Crystal, Symmetry, Case, Method, Work function [eV]
tetragonal NbRu3, "I4/mmm, #139", "(1 0 0) surface plane, 5.8-Å-thick slab", LDA, 4.89